Simulation summary

formula  space group  functional  bulk elastic modulus [GPa]  measured
Al2 Mg1 O4  R-3m  DFT (r2SCAN)  94  Al2 Mg1 O4 (spinel, Fd-3m): bulk modulus = 197 GPa